Computed values

Q: What does LAK on r2SCAN geometries give for a Ga atom (bonded to 4 O at 1.83 to 1.90 Å) (the lower in coupling of 2 such) in amorphous Ga-Zn oxide (Ga:Zn = 5:1) (defect-free, quenched sample 3) (remark: such values missed their lab check; a learned potential made the glass)?
A: The ⁷¹Ga NMR quadrupolar coupling parameter C_Q is 12.5 MHz.

Task: estimate the r2SCAN with semicore states result for a Ga atom (bonded to 4 O at 1.82 to 1.86 Å) (the 2nd highest in coupling of 3 such) in amorphous multicomponent oxide with In, Ga and Zn cations in a mole ratio of 1:3:2 (defect-free, quenched sample 8) (remark: such values missed their lab check; a learned potential made the glass; the sign means little, as η is near 1).
Answer: ⁷¹Ga NMR quadrupolar coupling parameter C_Q 15.0 MHz

Q: What does LAK on r2SCAN geometries give for a Ga atom (bonded to 4 O at 1.82 to 1.90 Å) (the 3rd highest in coupling of 3 such) in amorphous In-Ga oxide (In:Ga = 1:5) (defect-free, quenched sample 8) (remark: such values missed their lab check; a learned potential made the glass)?
A: The ⁷¹Ga NMR quadrupolar coupling parameter C_Q is 12.5 MHz.

Q: What does r2SCAN with semicore states give for a Ga atom (bonded to 4 O at 1.80 to 1.90 Å) (the lower in coupling of 2 such) in amorphous Ga-Zn oxide (Ga:Zn = 2:1) (defect-free, quenched sample 6) (remark: such values missed their lab check; a learned potential made the glass)?
A: The ⁷¹Ga NMR quadrupolar coupling parameter C_Q is -25.9 MHz.